Relaxed structures from a DFT study of these cases:
- P on Si's site with added H near the interface of Si4O5N2 on Si(001)
- P on Si's site near the interface of Si4O5N2 on Si(001)

They can include metastable forms and reference structures, such as a clean host or a free molecule. Learned potentials proposed many of the starting structures, and made any amorphous part.

A periodic cell (H7N22O54PSi153, charge +1, net moment 1 μB), relaxed in HSE06:
237
Lattice="11.5491 0 0 0 11.5491 0 -0.5436 -0.5228 28.8671" pbc="T T T"
O 10.911 7.276 0.17
O 0.39 11.347 0.315
O 3.299 11.316 0.332
Si 10.299 11.411 0.516
Si 9.295 3.826 0.582
O 5.147 6.022 0.604
Si 4.938 11.242 0.628
Si 2.2 3.55 0.655
Si 4.569 7.529 0.672
Si 5.189 3.281 0.827
Si 9.468 7.438 1.005
Si 2.269 7.577 1.034
Si 1.842 11.345 1.126
Si 9.562 1.779 1.825
O 5.547 8.066 1.857
Si 5.463 5.231 2.043
Si 1.793 5.513 2.031
Si 9.551 9.571 1.965
Si 5.481 1.451 2.132
Si 1.839 1.822 2.234
Si 9.37 5.507 2.232
Si 5.528 9.658 2.292
Si 1.813 9.418 2.385
Si 7.58 1.714 3.261
Si 11.354 1.855 3.415
Si 7.382 5.6 3.419
Si 11.397 5.55 3.427
Si 7.614 9.649 3.387
Si 3.644 5.555 3.51
Si 11.334 9.45 3.518
Si 3.698 1.72 3.629
Si 3.683 9.565 3.741
Si 7.49 3.644 4.728
Si 7.495 7.608 4.699
Si 7.581 -0.07 4.815
Si 11.351 7.491 4.809
Si 11.36 11.444 4.782
Si 3.696 3.681 4.913
Si 11.369 3.699 4.861
Si 3.694 7.511 4.869
Si 3.638 11.447 5.051
Si 9.402 7.53 6.129
Si 9.474 -0.106 6.189
Si 1.74 3.68 6.228
Si 5.642 3.669 6.209
Si 9.4 3.701 6.158
Si 1.732 7.531 6.178
Si 5.638 7.556 6.174
Si 1.663 11.433 6.248
Si 5.657 11.425 6.214
Si 5.646 5.627 7.535
Si 9.412 5.632 7.533
Si 1.707 9.472 7.523
Si 5.616 9.481 7.54
Si 9.443 9.476 7.5
Si 1.715 1.781 7.602
Si 5.624 1.766 7.583
Si 9.442 1.796 7.56
Si 1.741 5.625 7.563
Si 3.675 1.758 8.902
Si 7.529 1.759 8.938
Si 11.352 1.789 8.941
Si 3.697 5.632 8.893
Si 7.523 5.637 8.938
Si 11.352 5.636 8.908
Si 3.648 9.496 8.854
Si 7.536 9.489 8.897
Si 11.357 9.489 8.89
Si 3.688 3.682 10.24
Si 3.658 7.592 10.229
Si -0.187 -0.152 10.286
Si 3.657 -0.163 10.257
Si 7.519 -0.168 10.312
Si -0.174 3.705 10.277
Si 7.522 3.688 10.259
Si -0.174 7.593 10.258
Si 7.523 7.59 10.275
Si 5.548 -0.155 11.65
Si 1.757 -0.145 11.641
Si 1.776 3.679 11.609
Si 5.601 3.693 11.608
Si 9.438 3.659 11.596
Si 1.755 7.56 11.628
Si 9.462 7.607 11.608
Si 5.563 7.653 11.598
Si 9.456 -0.155 11.667
Si 9.487 5.623 12.829
Si 5.537 5.694 12.837
Si 1.763 5.6 12.947
Si 1.755 1.771 13.02
Si 5.584 1.765 12.992
Si 9.435 1.772 13.019
Si 1.789 9.491 13.001
Si 9.444 9.487 13.048
Si 5.614 9.526 13.092
Si 7.519 5.776 14.023
Si -0.203 5.462 14.235
Si 3.697 5.686 14.299
Si 7.493 1.73 14.368
Si -0.182 1.756 14.385
Si 3.689 1.839 14.393
Si -0.14 9.412 14.363
P 3.713 9.435 14.479
Si 7.55 9.614 14.521
Si 7.337 3.862 15.271
Si -0.11 7.377 15.533
Si 7.546 7.531 15.584
Si -0.236 -0.212 15.717
Si 3.848 -0.131 15.706
Si 3.613 3.825 15.746
Si -0.26 3.639 15.811
Si 3.77 7.453 15.899
Si 7.651 -0.021 16.034
Si 1.792 0.218 16.707
Si 9.076 3.861 16.733
Si 5.634 4.435 16.786
Si 9.5 7.068 16.77
Si 1.693 6.906 16.946
Si 5.821 6.778 16.956
Si 1.7 4.386 17.055
H 1.842 1.608 17.219
Si 5.632 -0.068 17.291
N 9.309 5.418 17.418
Si 9.699 -0.041 17.468
O 8.319 2.74 17.751
H 1.548 11.047 18.092
O 5.369 10.097 18.186
O 6.043 3.918 18.327
O 1.391 7.866 18.261
N 5.657 1.32 18.397
N 9.78 7.623 18.406
O 9.519 10.223 18.444
O 10.28 1.102 18.527
O 1.948 3.658 18.526
O 6.309 6.957 18.512
Si 6.92 2.577 18.575
Si 9.715 6.001 18.952
Si 9.398 8.925 19.405
O 11.148 5.446 19.471
Si 4.461 9.912 19.535
N 3.58 -0.119 19.564
O 3.441 8.654 19.579
Si 1.896 -0.085 19.666
Si 1.845 8.333 19.734
Si 4.565 1.318 19.765
Si 7.162 7.054 19.892
Si 10.867 1.279 20.041
N 1.067 1.433 19.959
Si 1.939 3.031 20.017
N 7.814 8.665 20
O 7.421 2.278 20.073
N 8.506 5.923 20.132
N 1.239 9.952 20.192
N 3.489 2.493 20.547
O 1.396 7.06 20.7
O 10.387 8.991 20.748
O 7.579 -0.319 20.819
Si 0.451 5.679 20.835
O 5.433 9.712 20.798
O 10.617 -0.054 20.896
O 10.174 2.453 20.909
H 6.159 6.843 20.937
O 1.33 4.262 20.961
Si 7.036 9.728 21.075
Si 7.066 1.169 21.219
Si -0.127 10.147 21.247
N 5.381 1.147 21.308
Si 9.028 5.641 21.743
H 2.925 0.486 22.048
N 10.764 5.867 22.041
Si 3.903 1.589 22.059
O 8.659 4.138 22.203
Si 9.269 2.653 22.274
O 7.996 1.653 22.441
O 8.089 6.678 22.553
O 7.322 9.244 22.598
O 0.482 10.371 22.727
Si 7.221 7.795 23.327
O 5.633 7.426 23.368
O 3.96 2.012 23.62
O 10.176 2.412 23.572
Si 10.963 6.159 23.739
H 1.205 4.67 23.779
O 10.813 7.741 24.092
Si 0.997 10.889 24.212
O 2.506 -0.06 24.348
N 0.857 5.448 24.321
O 3.227 8.077 24.347
H 7.083 4.356 24.353
O 9.633 5.535 24.442
O 0.058 0.556 24.676
Si 4.708 7.501 24.698
Si 3.587 1.027 24.913
N 7.827 7.737 24.923
Si 10.475 1.659 24.972
N 7.113 4.943 25.172
N 0.883 9.476 25.153
Si 8.382 6.079 25.324
O 4.908 0.247 25.416
O 4.612 6.015 25.372
Si 10.909 8.746 25.371
O 9.789 9.901 25.458
O 9.198 0.903 25.609
Si 2.202 8.485 25.558
N 5.375 8.606 25.832
O 10.972 2.787 25.996
Si 1.346 5.535 25.978
Si 7.054 8.82 26.044
N 7.267 10.54 26.032
O 3.044 1.958 26.111
Si 5.74 5.135 26.173
O 1.806 7.062 26.218
Si 8.894 11.002 26.264
O 2.477 4.459 26.392
Si 5.921 -0.096 26.659
O 10.891 7.901 26.738
O 2.963 9.361 26.664
N 5.101 3.667 26.797
N 8.877 6.152 26.942
Si 3.408 3.284 27.014
N 0.004 5.244 27.019
Si 4.455 9.086 27.188
O 6.465 1.288 27.296
Si -0.403 3.61 27.369
O 6.304 6.023 27.419
Si 10.462 6.5 27.438
O 7.457 8.369 27.553
Si 6.075 2.741 27.933
Si 7.634 6.786 27.948
N 5.093 10.528 27.887
O 9.218 11.007 27.852
O 0.72 2.825 28.207
O 4.374 7.883 28.242
O 9.891 3.597 28.348
O 7.435 3.41 28.485
H 1.209 7.288 28.543
N 3.189 2.98 28.724
